Simulation summary

HSE06 ΔSCF on r²SCAN+rVV10 geometries predicts that a surface Zr atom (bonded to 7 O, and to O of the adsorbate; 1.4 Å below the adsorbate-free surface's top heavy atom) beside reacted SiMe3(OMe) (split into C3H9Si (on O) and CH3O (on Zr)) on clean (-111)-oriented monoclinic ZrO<sub>2</sub> surface (coverage 0.75 per nm²) (remark: its lab check passed, but had no case like this; other products may be lower; less sure for a transition metal in a compound) has a core-level Zr 3d5/2 binding-energy shift (relative to the substrate's own line) of -0.31 eV.

HSE06 ΔSCF on r²SCAN+rVV10 geometries predicts that a Zr atom (in C4H12N2Zr; bonded to 2 N, and to 4 O of the surface) of the adsorbed product of the step O-H* + O-Zr(NMe2)3* → (O)2Zr(NMe2)2* + HNMe2 (earlier: Zr(NMe2)4 binds at O-H and loses NMe2 as HNMe2) on hydroxylated monoclinic HfO2(-111), with 2.3 terminal OH and 2.3 bridging OH per nm² (coverage 0.76 per nm²) (remark: not checked against measurements; the product may have lower forms; less sure for a transition metal in a compound) has a core-level Zr 3d5/2 binding-energy shift (relative to Zr bonded to 4 N in gaseous Zr(NMe2)4) of 0.32 eV.

PBEsol ΔSCF on r²SCAN+rVV10 geometries gives a Zr atom (in C12H33N4Zr; bonded to 4 N, and to 2 O of the surface) of reacted Zr(NEtMe)4 (turned into C12H33N4Zr (with H from the slab, on Ga and O)) on amorphous InGaZnO<sub>4</sub> with 6.9 OH groups/nm² (coverage 0.43 per nm²) (remark: not checked against measurements; one small patch, and a learned potential made the glass; the surface is metastable, as it has a lower form; other products may be lower; less sure for a transition metal in a compound) a core-level Zr 3d5/2 binding-energy shift (relative to Zr bonded to 4 N in gaseous Zr(NEtMe)4) of 0.15 eV.

r²SCAN ΔSCF on r²SCAN+rVV10 geometries predicts that a Zr atom (in C4H14N2OZr; bonded to O and 2 N, and to 3 O of the surface) of the adsorbed product of the step O-Zr(NMe2)3* + H2O → O-Zr(NMe2)2(OH)* + HNMe2 (earlier: Zr(NMe2)4 binds at O-H and loses NMe2 as HNMe2) on amorphous Ta<sub>2</sub>O<sub>5</sub> with 4.7 OH groups/nm² (coverage 0.79 per nm²) (remark: not checked against measurements; one small patch, and a learned potential made the glass; the surface is metastable, as it has a lower form; one NMe2 had taken a further hydrogen beforehand, which the equation doesn't show; the product may have lower forms; less sure for a transition metal in a compound) has a core-level Zr 3d5/2 binding-energy shift (relative to Zr bonded to 4 N in gaseous Zr(NMe2)4) of 1.26 eV, an initial-state part of the Zr 3d5/2 shift (relative to Zr bonded to 4 N in gaseous Zr(NMe2)4) of 1.87 eV and a final-state (screening) part of the Zr 3d5/2 shift (relative to Zr bonded to 4 N in gaseous Zr(NMe2)4) of -0.61 eV.

RPBE ΔSCF on r²SCAN+rVV10 geometries predicts that a Zr atom (in C9H24N3Zr; bonded to 3 N, H and C, and to 2 O of the surface) of reacted Zr(NEtMe)4 (split into C9H24N3Zr (on Mo and O) and C3H8N (on Mo)) on p(2×1)-O/Mo(110) (0.5 ML, threefold hollow) (coverage 0.55 per nm²) (remark: not checked against measurements; other products may be lower; less sure for a transition metal in a compound) has a core-level Zr 3d5/2 binding-energy shift (relative to Zr bonded to 4 N in gaseous Zr(NEtMe)4, after adding the adsorbate-free surface's work function) of 0.37 eV.